Calculated properties

r²SCAN predicts that tetragonal scandium pyrogermanate (Sc2Ge2O7) in I-42d, tetragonal has a density of 5.20 g/cm³, an energy above competing phases of -8 meV/atom and a cohesive energy of 6.02 eV/atom.
vdW-DF-cx predicts that mitrofanovite Pt3Te4 in R-3m, rhombohedral has a density of 11.15 g/cm³, an energy above competing phases of -7 meV/atom and a states at Fermi level of 0.33 per eV per atom.
r²SCAN gives rhombohedral CaMg4SiSb2 in R-3m, rhombohedral a density of 3.30 g/cm³, an energy above competing phases of 7 meV/atom and a cohesive energy of 2.96 eV/atom.
r²SCAN gives monoclinic Na2B2O3(OH)2 in C2, monoclinic a density of 2.29 g/cm³, an energy above competing phases of 48 meV/atom and a cohesive energy of 5.07 eV/atom.
r²SCAN gives orthorhombic Re2BeB in Amm2, orthorhombic a density of 15.83 g/cm³, a cohesive energy of 6.47 eV/atom and a states at Fermi level of 0.43 per eV per atom.
LDA predicts that orthorhombic Mg2Pd in Pnma, orthorhombic has a density of 5.15 g/cm³ and a states at Fermi level of 0.36 per eV per atom.
r²SCAN+rVV10 gives hexagonal RbMgSb in P63/mmc, hexagonal a density of 3.48 g/cm³ and a cohesive energy of 2.42 eV/atom.
r²SCAN predicts that trigonal NaSrAlH6 in P3m1, trigonal has a density of 2.48 g/cm³ and a cohesive energy of 2.66 eV/atom.
r²SCAN+rVV10 gives BaSr2GaS4Cl in I4/mcm a density of 4.12 g/cm³, an energy above competing phases of -18 meV/atom and a cohesive energy of 4.71 eV/atom.
r²SCAN+D4 gives rhombohedral Cu2ZrBr6 in R-3, rhombohedral a density of 4.72 g/cm³.
rev-vdW-DF2 predicts that rhombohedral GaI3Cl6 in R-3, rhombohedral has a density of 3.66 g/cm³ and an energy above competing phases of 55 meV/atom.
r²SCAN+D3 gives orthorhombic sodium amide (NaNH2) in Cmcm, orthorhombic a density of 1.86 g/cm³. When NaNH2 (orthorhombic, Fddd) is measured, the density is 1.39 g/cm³.
r²SCAN gives tetragonal Na2BaSnS4 in I-42d, tetragonal a density of 3.48 g/cm³, an energy above competing phases of -22 meV/atom and a cohesive energy of 3.81 eV/atom. Experimentally, Na2BaSnS4 (I-42d) has a density of 3.498 g/cm³ (tetragonal, single crystal, calculated from X-ray cell).
r²SCAN+rVV10 predicts that orthorhombic SrMgSi in Pnma, orthorhombic has a density of 3.08 g/cm³ and a cohesive energy of 3.34 eV/atom.
r²SCAN+rVV10 predicts that monoclinic Rb2KLuF6 has a density of 4.38 g/cm³, an energy above competing phases of 3 meV/atom and a cohesive energy of 4.85 eV/atom.
r²SCAN gives tetragonal SrRh2Ga2 in I4/mmm, tetragonal a density of 7.47 g/cm³, an energy above competing phases of -49 meV/atom, a cohesive energy of 4.43 eV/atom and a states at Fermi level of 0.25 per eV per atom.
r²SCAN predicts that monoclinic BaBrO2(ClO2) in Cm, monoclinic (no spin) has a density of 4.20 g/cm³ and a cohesive energy of 3.16 eV/atom.
r²SCAN+rVV10 gives trigonal Y3As2Te in P-3m1, trigonal a density of 5.81 g/cm³, an energy above competing phases of 1 meV/atom, a cohesive energy of 5.42 eV/atom and a states at Fermi level of 0.23 per eV per atom.
r²SCAN gives monoclinic U3Ir in C2, monoclinic a density of 17.89 g/cm³, an energy above competing phases of 143 meV/atom, a cohesive energy of 6.09 eV/atom and a states at Fermi level of 1.70 per eV per atom.
r²SCAN gives orthorhombic NdOsRhB2 in Fdd2, orthorhombic a density of 10.19 g/cm³, an energy above competing phases of 9 meV/atom and a states at Fermi level of 0.24 per eV per atom.
r²SCAN gives KNa2Au3Sb2 in R-3m a density of 7.19 g/cm³, an energy above competing phases of -8 meV/atom and a cohesive energy of 2.79 eV/atom.
r²SCAN+rVV10 predicts that GeH2·NH3·H2O in P21 has a density of 1.90 g/cm³ and a cohesive energy of 3.24 eV/atom.
rev-vdW-DF2 gives (PCl3)(PI3) in P31m a density of 3.00 g/cm³.
r²SCAN predicts that tetragonal LiW3O9 in P4/mmm, tetragonal has a density of 6.93 g/cm³, an energy above competing phases of 67 meV/atom, a cohesive energy of 6.20 eV/atom and a states at Fermi level of 0.13 per eV per atom.